DFT results

GW (G0W0@PBE) gives ScYAl₂O₆ (P3̄m1, no. 164) ((0001) plane strained biaxially by -3%) a calculated electronic band gap of 6.0 eV.
GFN1-xTB (tight binding) predicts that Ge₇C (P3m1, no. 156) (remark: without LO-TO splitting) has a highest Γ-point phonon frequency of 525 cm^-1.
LDA predicts that NaTmO2 (I41/amd) has a magnetization M of 0.5 Bohr magnetons per atom.
PBE+D3(BJ) predicts that SnZnO₂ (Pm, no. 6) has a lattice parameter a of 4.780 Å, a unit-cell edge length b of 3.376 Å, a c-axis length of 11.07 Å, a D_calc of 6.036 g/cm³, a mean nearest-neighbour distance of 2.073 Å and a conventional unit cell angle β of 93.30 °.
GGA-PBEsol predicts that TiTa₂AlCo₈ (P3m1, no. 156) has a magnetization M of 0.3 Bohr magnetons per atom.
GGA-PBE gives La₂Y₂N₃F₃ (Pm, no. 6) (-0.8% strain applied along the [001] axis) a lattice parameter a of 6.522 Å, a unit-cell edge length b of 3.742 Å, a c-axis length of 7.087 Å, a D_calc of 5.334 g/cm³, a mean nearest-neighbour distance of 2.331 Å and a shortest bond length from F to its first coordination sphere of 2.284 Å.
PET-OMAD-S (machine-learned potential) gives KSrHfBiO₆ (F4̄3m, no. 216) (+2.25% biaxial strain in (001), no Poisson relaxation) a strain energy of 14.91 meV per atom and a mean in-plane stress σ_∥ (positive = tensile) of 7.136 GPa.
SCAN predicts that BaSr₂Cl₆ (P6̄, no. 174) ((0001) plane strained biaxially by -4.5%) has a calculated lowest direct bandgap of 5.518 eV.
SevenNet-l3i5 (machine-learned potential) gives rock-salt HfC (Fm3̄m, no. 225) (+0.5% strain applied along the [001] axis) a lowest optical-branch frequency at the BZ center (negative for an imaginary mode) of 296.8 cm^-1.
GGA-PBEsol predicts that PbGe5 (P21) has a mean distance between the lead site and the 4 closest atoms of 2.818 Å.
MACE-MPA-0 (machine-learned potential) predicts that Zr₂NbCN₂ (Pm, no. 6) has a formation energy per atom of -0.9 eV per atom.
PBE+D3(BJ) gives CuZnAlAs2 (Pmmm) a formation energy per atom of 0.2 eV per atom.
AM05 predicts that Fe₂Pt₂Ni₃ (I4/mmm, no. 139) has a density of states within about 0.2 eV of the Fermi energy of 1.718 states/eV per atom, a spin polarisation of the electronic states near the Fermi level of -9.88 % and a largest atomic spin magnetic moment of 2.849 μB.
GGA-PBEsol gives NbAl₂ (P6/mmm, no. 191) a density of states within about 0.2 eV of the Fermi energy of 0.584 states/eV per atom, an avg. Fermi velocity v_F of 4.233 10⁵ m/s, a Voigt–Reuss–Hill shear modulus of 63.08 GPa, a Young's modulus (Voigt–Reuss–Hill average) of 164.5 GPa, an elastic stiffness coefficient c11 of 197.3 GPa and an elastic stiffness coefficient c12 of 125.8 GPa.
GGA-PBEsol gives CdZnS₂ (P3m1, no. 156) ((0001) plane strained biaxially by -1%) (remark: doubtful) an average high-frequency dielectric constant of 6.199 and a directionally averaged long-wavelength refractive index of 2.490.
GGA-PBE predicts that Ca₂TiZrO₆ (P4/mmm, no. 123) has a D_calc of 4.048 g/cm³, a mean nearest-neighbour distance of 2.141 Å, a lattice parameter a of 5.659 Å, a c-axis length of 4.039 Å and a mean distance between the calcium site and the 12 closest atoms of 2.839 Å.